| compound | symmetry | theory | result |
|---|---|---|---|
| ordered Hf<sub>0.5</sub>Ti<sub>0.5</sub>O<sub>2</sub> | No. 109 | r²SCAN | bulk over shear modulus 2.10; longitudinal sound speed 7.29 km/s; transverse sound speed 3.93 km/s; mean sound speed 4.39 km/s; Debye temperature 579 K; minimum lattice thermal conductivity 1.7 W/(m K) |
| La2Ag2In3 | C2/m | r²SCAN | permittivity at 633 nm (ε1) -5.2; permittivity at 633 nm (ε2) 21 |
| alpha-BaSn(PO<sub>4</sub>)<sub>2</sub> | - | r²SCAN | field gradient Vzz (Ba) -12.7 ×10²¹ V/m²; field gradient's asymmetry (Ba) 0.07; quadrupole coupling size (Ba) 72.3 MHz; highest NQR line (Ba) 36.2 MHz; field gradient Vzz (Sn) -3.57 ×10²¹ V/m²; field gradient's asymmetry (Sn) 0.08 |
| Li<sub>4</sub>NiSi<sub>2</sub>O<sub>7</sub> | No. 1 | r2SCAN+U | formation energy -2.54 eV/atom |